Q: What does r2SCAN+rVV10 give for Ba5Bi2Sb (Pbam)?
A: The magnetic moment is 0.12 Bohr magnetons per atom.

Q: What does DFT (r2SCAN) give for GdYCu2O4 (P-3m1)?
A: The electron effective mass in the ab plane is 0.88 m0 and the effective mass of electrons along the crystallographic c axis is 1.1 m0.

Task: estimate the DFT (r2SCAN) result for Ti4C3 (C2/m).
Answer: average Bader charge of Ti 1.51 e and average Bader charge of C -2.02 e

Q: What does r2SCAN+rVV10 give for Pu2SbTe (P4/mmm)?
A: The unscreened Drude ħω_p is 1.78 eV, the lowest of the three principal unscreened plasma energies is 1.40 eV, the lowest plasmon energy is 12.75 eV, the solar absorptance α_s (opaque) is 64 %, the VLT (10 nm film) is 44 % and the width of the hyperbolic region is 0.00 eV.

Task: estimate the r2SCAN+rVV10 result for BiCdInS4 (Imma).
Answer: ΔH_f -0.65 eV atom⁻¹

Task: estimate the DFT (r2SCAN) result for NbGe2 (P6_222).
Answer: unscreened Drude ħω_p 3.41 eV, lowest of the three principal unscreened plasma energies 3.25 eV, lowest plasmon energy 19.46 eV, solar absorptance α_s (opaque) 45 %, VLT (10 nm film) 13 % and width of the hyperbolic region 0.00 eV

Q: What does DFT (r2SCAN) give for Ni14CuGe (Amm2)?
A: The saturation magnetic polarisation J_s is 0.59 T and the DOS spin polarization at E_F is -70 %.

Task: estimate the DFT (r2SCAN) result for ScRh2In (P4/mmm).
Answer: DOS at E_F 0.11 per eV per atom

Task: estimate the r2SCAN + spin-orbit coupling result for YNb3Se6 (P6_3/mcm).
Answer: valence-band spin-splitting energy 0.00 meV, valence-band spin-splitting constant 0.00 eV Å, SOC-induced conduction-band spin splitting 0.00 meV and k-linear conduction-band spin-splitting coefficient 0.00 eV Å

Q: What does r2SCAN+rVV10 give for K2CdBrCl3 (Immm)?
A: The m_h* along b is 0.43 m0 and the hole effective mass along the a axis is 0.95 m0.

Q: What does DFT (r2SCAN) give for VGe2 (Fddd)?
A: The ρλ along the worst axis is 23.6 ×10⁻¹⁶ Ω m² and the spin polarization of the current is -28 %.

Q: What does DFT (r2SCAN) give for CoPdAs6 (C2/m)?
A: The ΔH_f is -0.22 eV atom⁻¹.

Task: estimate the DFT (r2SCAN) result for SrMg2ZnIn (I4mm).
Answer: small-sphere absorption in water over the 400–700 nm range 24 μm²/μm³ and small-sphere absorption in water over the 700–1350 nm range 6.3 μm²/μm³

Q: What does r2SCAN+rVV10 give for BaAgAuBi2 (P2_1/m)?
A: The ΔH_f is -0.50 eV atom⁻¹.

Q: What does r2SCAN + spin-orbit coupling give for C7H7NO2 (P21)?
A: The valence-band spin-splitting energy is 2 meV and the SOC-induced conduction-band spin splitting is 0.00 meV.

Task: estimate the r2SCAN+rVV10 result for Hg2SO4 (P2/c).
Answer: S-site V_zz -2.94 ×10²¹ V/m², EFG asymmetry parameter η at the S site 0.82, magnitude of the S quadrupole coupling constant 4.93 MHz and highest NQR transition frequency for S 2.73 MHz